Computed values

WC run on tetragonal LaRuFeSi₂ in I4̄m2, no. 119 finished: density of states within about 0.4 eV of the Fermi level = 0.668 states/eV per atom
hybrid DFT (HSE06) run on orthorhombic In₃GaN₂As₂ in Amm2, no. 38, cadmium at the gallium position (Cd_Ga), 1 in every 4 substituted finished: density of states within about 0.4 eV of the Fermi level = 0.152 states/eV per atom
WC run on tetragonal MgRh₄Zn₂In in P4/mmm, no. 123 finished: density of states within about 0.4 eV of the Fermi level = 0.577 states/eV per atom
r2SCAN+D4 run on monoclinic SrLa₂AlO in P2/m, no. 10, boron at the oxygen position (B_O), 1 in every 6 substituted finished: density of states within about 0.4 eV of the Fermi level = 0.542 states/eV per atom
r2SCAN+D3(BJ) run on orthorhombic V₂TaMoS₈ in Pmm2, no. 25, iodine at the sulfur position (I_S) (site 4 of 4), 1 in every 16 substituted finished: density of states within about 0.4 eV of the Fermi level = 0.340 states/eV per atom, spin polarisation near the Fermi level = -12.92 %, net spin moment of the cell = 3.018 μB, largest spin moment on one atom = 1.027 μB
r2SCAN+rVV10 run on hexagonal TiMo₂TaS₈ in P6̄m2, no. 187, neutral molybdenum monovacancy (V_Mo), 36-atom supercell (remark: doubtful) finished: density of states within about 0.4 eV of the Fermi level = 0.341 states/eV per atom
hybrid DFT (HSE06) run on ZrTiAu6 in C2/m finished: density of states within about 0.4 eV of the Fermi level = 0.490 states/eV per atom
MS0 run on tetragonal Hf₄Mn in I4/m, no. 87, neutral hafnium monovacancy (V_Hf), 25-atom supercell finished: density of states within about 0.4 eV of the Fermi level = 0.881 states/eV per atom
HSE03 run on tetragonal La₂AuCu₂ in P4/mbm, no. 127, neutral gold monovacancy (V_Au), 30-atom supercell finished: density of states within about 0.4 eV of the Fermi level = 0.687 states/eV per atom
r2SCAN+rVV10 run on triclinic TaMoCo₃Al₇ in P1, no. 1, lead at the aluminum position (Pb_Al) (next to 10 Al, 1 Mo and 1 Ta), 1 in every 21 substituted finished: density of states within about 0.4 eV of the Fermi level = 0.656 states/eV per atom
MVS run on UNCl in P4/nmm, La substituting for U, 1 in 8 (remark: doubtful) finished: density of states within about 0.4 eV of the Fermi level = 0.283 states/eV per atom, spin polarisation near the Fermi level = 100 %
BLYP run on tetragonal WIr₈ in I4/mmm, no. 139 finished: density of states within about 0.4 eV of the Fermi level = 0.802 states/eV per atom
DFT (r2SCAN) run on BaLaPd2As2 in P-3m1 finished: density of states within about 0.4 eV of the Fermi level = 0.315 states/eV per atom
rMGGAC run on hexagonal La₂PdSi₃ in P6/mmm, no. 191 finished: density of states within about 0.4 eV of the Fermi level = 0.389 states/eV per atom
BEEF-vdW run on tetragonal Cu₈P in I4/mmm, no. 139, neutral phosphorus antisite on the copper site (P_Cu) (next to 10 Cu and 2 P), 27-atom supercell finished: density of states within about 0.4 eV of the Fermi level = 0.311 states/eV per atom
DFT (r2SCAN) run on tetragonal Ag₃GeS₄ in I4̄2m, no. 121, neutral interstitial helium (Heᵢ), 32-atom supercell finished: density of states within about 0.4 eV of the Fermi level = 0.517 states/eV per atom
DFT (PBEsol) run on tetragonal Ba₈Bi₅Se in I4̄, no. 82, neutral bismuth monovacancy (V_Bi) (site 1 of 2), 28-atom supercell finished: density of states within about 0.4 eV of the Fermi level = 0.148 states/eV per atom
r2SCAN+rVV10 run on monoclinic FeAuSb₄ in P2₁/c, no. 14, palladium at the gold position (Pd_Au), 1 in every 4 substituted finished: density of states within about 0.4 eV of the Fermi level = 0.501 states/eV per atom
DFT (LDA) run on monoclinic Y₄SnTe₄ in C2/m, no. 12 finished: density of states within about 0.4 eV of the Fermi level = 0.168 states/eV per atom
DFT (r2SCAN) run on tetragonal Sc₂VRh₅B₂ in P4/mbm, no. 127, neutral scandium antisite on the rhodium site (Sc_Rh) (14-fold site), 40-atom supercell finished: density of states within about 0.4 eV of the Fermi level = 0.406 states/eV per atom, spin polarisation near the Fermi level = 32.37 %, net spin moment of the cell = 6.384 μB, largest spin moment on one atom = 1.472 μB
r2SCAN+rVV10 run on Ti₂ZnN MAX phase, niobium at the titanium position (Nb_Ti), 1 in every 16 substituted finished: density of states within about 0.4 eV of the Fermi level = 0.490 states/eV per atom
N12 run on orthorhombic Ta₆Mo₅Co in Immm, no. 71, neutral molybdenum monovacancy (V_Mo) (site 3 of 3), 24-atom supercell finished: density of states within about 0.4 eV of the Fermi level = 0.757 states/eV per atom
rMS-RPBEl run on Ba2CaYTe4 in P2/m finished: density of states within about 0.4 eV of the Fermi level = 0.312 states/eV per atom
DFT (r2SCAN) run on tetragonal Mg₂TiSn in P4/mmm, no. 123, neutral titanium antisite on the magnesium site (Ti_Mg), 32-atom supercell finished: density of states within about 0.4 eV of the Fermi level = 0.638 states/eV per atom
DFT (PBEsol) run on TaW2Mo2Si10 in I4/mmm finished: density of states within about 0.4 eV of the Fermi level = 0.174 states/eV per atom, shear modulus (Hill average) = 182.6 GPa, Young's modulus (Hill average) = 428.6 GPa, elastic constant C11 = 383.1 GPa, elastic constant C12 = 145.0 GPa, elastic constant C13 = 100.5 GPa
DFT (r2SCAN) run on trigonal Ti₃AgS₆ in P3̄1c, no. 163, phosphorus at the sulfur position (P_S), 1 in every 24 substituted finished: density of states within about 0.4 eV of the Fermi level = 0.391 states/eV per atom
HISS run on tetragonal MnPt₁₄Pd in P4/mmm, no. 123, neutral palladium antisite on the platinum site (Pd_Pt) (site 2 of 5), 32-atom supercell finished: density of states within about 0.4 eV of the Fermi level = 0.497 states/eV per atom, spin polarisation near the Fermi level = -46.64 %, net spin moment of the cell = 25.2 μB, largest spin moment on one atom = 4.412 μB
DFT (LDA) run on monoclinic CsCo₃O₆ in C2/m, no. 12 finished: density of states within about 0.4 eV of the Fermi level = 0.796 states/eV per atom
HISS run on ZrIrP in Pnma finished: density of states within about 0.4 eV of the Fermi level = 0.137 states/eV per atom
HSEsol run on rhombohedral Mg₂IrCuO₆ in R3, no. 146 finished: density of states within about 0.4 eV of the Fermi level = 0.406 states/eV per atom
HSE12 run on ZrSnS3Te in P3m1 finished: density of states within about 0.4 eV of the Fermi level = 0.085 states/eV per atom
r2SCAN+rVV10 run on D022 NbAl3 in I4/mmm finished: density of states within about 0.4 eV of the Fermi level = 0.156 states/eV per atom